DFT results

* alpha-quartz SiO₂, (Fᵢ + B_Si) complex, charge -1, spin 1/2, about C1 symmetry, nucleus: O with 2 Si at 1.66 to 1.84 Å, part of the defect and with the most spin: r²SCAN on HSE06 geometries (remark: the sign means little, as η is near 1) quadrupole coupling eQVzz/h of ¹⁷O -7.72 MHz
* baddeleyite-type HfO₂, (N_O + N_O) complex, charge +2, spin 1, on the O site with 3 Hf at a mean 2.08 Å and the O site with 3 Hf at a mean 2.08 Å, about C1 symmetry, nucleus: O with 4 Hf at 2.12 to 2.33 Å, 2.85 Å from the atom with the most spin: r²SCAN on HSE06 geometries quadrupole coupling eQVzz/h of ¹⁷O -0.55 MHz, net spin on the atom (in its Voronoi cell) 0.017 electrons